DFT results

According to optB88-vdW//rev-vdW-DF2, *Mo(CO)2 → *Mo(CO) + *CO on the Si-terminated (110) facet of Mo3Si (remark: this method puts whole depositions too far uphill) has a reaction energy E_rxn, non-interacting separate adsorbates of 0.11 eV.
According to optB88-vdW//rev-vdW-DF2, the reaction Mo(NH3)Cl4* → Mo(HCl)(NH2)Cl3* on Mo/N-terminated β-Mo2N(001) (remark: this method puts whole depositions too far uphill) has a reaction energy E_rxn, non-interacting separate adsorbates of 1.19 eV.
According to rev-vdW-DF2, Ru(OH)* + H* -> Ru* + H2O* on ruthenium(0001) (remark: this method puts whole depositions too far uphill) has a reaction energy E_rxn, non-interacting separate adsorbates of 0.85 eV.
At the rev-vdW-DF2 level, dissociation of adsorbed cyclo[C(CH2CH3)(SiI2)CHCHCHCH] into cyclo[C(CH2CH3)(SiI)CHCHCHCH]* and I* on Ni/Si-terminated NiSi(111) (remark: not checked against measurements) shows a reaction energy E_rxn, non-interacting separate adsorbates of -0.47 eV.
At the r²SCAN+rVV10 level, the reaction O-H* + SiMe3(NC4H8) → O-SiMe3* + pyrrolidine (first ligand exchange) on α-cristobalite SiO2(101) terminated by 4.9 non-geminal single silanol groups per nm² (1.63 nm² cell) (remark: not checked against measurements; the by-product is still bonded) shows a reaction energy ΔE, separated reactants → adsorbed products (before desorption) of -0.61 eV.
According to rev-vdW-DF2, the reaction PO* → O* + P* on Al/Rh-terminated RhAl(110) (remark: not checked against measurements) has a reaction energy E_rxn, non-interacting separate adsorbates of 0.02 eV.
At the RPBE//rev-vdW-DF2 level, the reaction Rh(acac)(CO)2* + H* → Rh(CO)2* + Hacac* on Rh(111) (Hacac: acetylacetone (enol), acac: acetylacetonate) (remark: this method puts whole depositions too far uphill) shows a reaction energy E_rxn, non-interacting separate adsorbates of 0.48 eV.
At the rev-vdW-DF2//r²SCAN+rVV10 level, the reaction Hf(NMe2)4 → C8H23HfN4* + H* (by C-H scission; Hf(NMe2)4 = tetrakis(dimethylamido)hafnium) at a full inhibitor layer of (dimethylamino)trimethylsilane (bound by SiMe3(NMe2) → SiC5H14N* + ½ H2; 1.8 per nm²) on clean Pt(111) (1.67 nm² cell) (remark: not checked against measurements) shows a reaction energy from the separated reactants to the adsorbed products of 0.10 eV.